Calculated properties

According to rev-vdW-DF2, the reaction Rh(C2H4)2(acac)* + O* → Rh(CH3C(O)CHC(CH2)O)(C2H4)2* + OH* on Rh(211) precovered with 7.9 O per nm² (1.78 nm² cell, acac: acetylacetonate) (remark: the barrier may be too high, as the path starts above the reactants' lowest state) has a length of the breaking C-H bond in the transition state of 1.36 angstrom, a forming H-O bond distance at the TS of 1.30 angstrom, a modulus of the imaginary harmonic frequency of the transition structure on a rigid slab of 1463 cm^-1, a transition-state net Bader charge of the adsorbate of -0.59 e and a zero-point vibrational energy correction to the forward reaction barrier of -0.22 eV.
According to rev-vdW-DF2, Mo(CO)6(ads) on H-precovered Mo(321) with an H areal density of 10.8 × 10^14 cm⁻² (cell cross-section 1.67 nm^2) (remark: it may split as it lands) has a net Bader charge of the adsorbate of -3.34 e, a change in work function due to adsorption of 0.22 eV and a highest-frequency harmonic mode of the adsorbate of 2036 cm^-1.
At the ωB97M-V/SMD//B3LYP-D4 level, the aqueous cleavage of the Si-N bond of Si(SiH3)3-NHSiH3 (a cluster model of silicon-rich nitride) by H3PO4 (3 further explicit waters, etchant at 1 mol/L, direct path with no adduct) (remark: this method missed its lab check; the change with temperature is unreliable; rough, as its top isn't a saddle; ωB97M-V's Si-N barriers are far below those from measured etch rates) shows a ΔG‡ at 80 °C (maximum rise in G from the reactants or any prior minimum) of 67.8 kJ mol⁻¹, a log10(k_Eyring/s⁻¹) per bond at 80 °C with 1 mol/L etchant of 2.8, a ΔG‡ at 160 °C (maximum rise in G from the reactants or any prior minimum) of 84.1 kJ mol⁻¹ and a log10(k_Eyring/s⁻¹) per bond at 160 °C with 1 mol/L etchant of 2.8.
According to HSE06, a Ga monovacancy adjacent to substitutional Fe on the Ga site (VGa–FeGa) in GaN (total magnetization (μB): 5 for q = -1, 6 for q = -2) (remark: may be a broken-symmetry spin state; the spin is unsure; the carrier's state changes on the way, so the curve is extrapolated; from an extrapolated curve; such barriers missed their lab check, and real ones can be far lower) has a height of the crossing point above the initial-state minimum in the configuration coordinate diagram, electron capture at q = -1 of 0.45 eV.
According to r²SCAN+rVV10, the reaction O-Zr(NEtMe)3* + H2O → O-Zr(NEtMe)2(OH)* + HNEtMe (co-reactant's ligand exchange; following O-H* + Zr(NEtMe)4 → O-Zr(NEtMe)3* + HNEtMe; the grafted Zr is bonded to one O and one OH of the surface) on non-crystalline Ta2O5 with 4.7 surface OH per nm² (periodic surface cell, 1.27 nm²) (remark: one patch of a glass that a learned potential made; other bonds change too) has a Zr-O bond length of the newly formed bond in the product of 2.03 angstrom and a H-O bond length of the newly formed bond in the product of 1.00 angstrom.
According to harmonic transition-state theory on optB88-vdW//rev-vdW-DF2, the reaction HF* → F* + H* on Si-terminated MnP-type RhSi(011) (axes b < a < c) precovered with 10.1 F per nm² (cell cross-section 1.58 nm^2) (remark: the same calculation in rev-vdW-DF2 missed its lab check on clean surfaces' barriers; the layer has a lower arrangement that the search missed; the surface itself rearranges; counts from the reactant's rearranged layer; the top may be too high, as its layer is in a higher form than the reactant's; may include a further rebuilding of the surface; any barrier to entering the layer is left out) has a log10 of the reactive sticking probability at 300 °C, assuming no blocking by the layer of -2.5.
According to r²SCAN on HSE06 geometries, substitutional Sc on the Hf site (ScHf) in hafnon (HfSiO4) (charge +1, spin 1, about C1 symmetry, nucleus: O with 1 Si at 1.60 Å, 1 Hf at 2.19 Å and 1 Sc at 2.29 Å, 2.73 Å from the atom with the most spin) (remark: a lower, rearranged state exists; in a test radical the isotropic part was over 25% off the all-electron value) has an isotropic ¹⁷O HFCC of -8.20 MHz and an electron–nuclear dipolar coupling constant T for ¹⁷O (A∥ = A_iso + 2T) of -4.77 MHz.
At the HSE06 level, B on C's site next to Be on C's site in C (space group Fd-3m) (in its lowest form at each charge) shows a relaxation volume ΔV_rel of the -1 charge state, Fermi energy at the valence band edge of 5.8 Å3, a V_rel (q = -1, E_F = CBM) of 5.0 Å3, a dΔE_f/dε for (001) in-plane biaxial strain (positive in tension), q = -1, ε_F = 0 at the VBM of -300 meV/%, a dE_f/dε for uniaxial stress ∥ [110] (ε > 0 in tension, q = -1, E_F = E_VBM, min. over orientations) of -209 meV/% and a maximum strain derivative of the defect formation energy over orientations, uniaxial tension along [110], charge state -1, Fermi level at the VBM of -88 meV/%.